Formula  Symmetry  Theory  Computed Eg^dir [eV]  Mass density [g/cm3]  ΔE vs. competing phases [meV per atom]
LiGdMgSiO4F2  I4_1/acd  HSE06  6.63  4.71  19
CaBe8N6  C2/m  r²SCANh  4.02  2.94  60